We ran r2SCAN on Ba3 Ni1 O4 (space group R-3c, rhombohedral) (-2.4% uniaxial strain along [11-20]) and found that its volume is 18 Å³ per atom.
When Pb1 S4 Zn3 (space group P-43m, cubic) is calculated with PBEsol, the lowest optical phonon at the zone centre (negative if imaginary) is 53.57 cm⁻¹, the mean electronic relative permittivity is 7.069, the long-wavelength refractive index (mean over directions) is 2.659 and the birefringence (extraordinary less ordinary index) is 0.000.
When MgHgGe2As4 (space group I-4) (+2.4% uniaxial strain along [001], other dimensions held) is calculated with PBEsol, the energy relative to the unstrained cell is 3.303 meV/atom and the uniaxial stress, positive in tension is 1.758 GPa.
When NaBHfO4 (space group I-4) (on the lattice of NaBTiO4) is calculated with EV93, the calculated band gap is 5.2 eV.
We ran r2SCAN on Sr4S3O (space group C2/m) and found that its mean distance from the Sr site to its 6 nearest neighbours is 2.926 Å.
When ordered In1.5Ga0.5Sb (space group P-3m1, trigonal) is calculated with PBEsol, the bulk modulus is 50 GPa.
When Ag2 Cd1 Ge1 Se2 Te2 (space group C2, monoclinic) is calculated with PBEsol, the shear modulus (Hill average) is 14.29 GPa, the Young's modulus (Hill average) is 38.93 GPa, the Poisson's ratio (Hill average) is 0.362, the longitudinal speed of sound in a polycrystal is 3.327 km/s, the transverse speed of sound in a polycrystal is 1.546 km/s and the elastic Debye temperature is 170.2 K.
When B2 Nb4 Sn1 Te1 (space group P-6m2, hexagonal) (-1.2% uniaxial strain along [11-20]) is calculated with r2SCAN, the lattice constant a is 3.415 Å, the lattice constant c is 13.22 Å, the density is 8.008 g/cm³, the mean distance to the nearest neighbour is 2.434 Å, the shortest distance from B to its first shell of neighbours is 2.272 Å and the longest distance from B to its first shell of neighbours is 2.293 Å.
We ran PET-OMat-S (machine-learned potential) on stannite Cu2HgSiTe4 (space group I-42m, tetragonal) (remark: without LO-TO splitting) and found that its highest zone-center phonon is 334 cm⁻¹.
We ran PBEsol+DMFT on τ-MnAl (space group P4/mmm) and found that its largest lasting moment of a d shell in the paramagnet is 2.520 μB and its largest instantaneous moment of a d shell is 2.937 μB.
When Se2 Te1 (space group C2, monoclinic) is calculated with r²SCAN+D4, the volume is 29 Å³ per atom.
We ran PBEsol on ZrMo2O8 (space group C2/c) (-1.6% uniaxial strain along [010]) and found that its static dielectric constant is 14.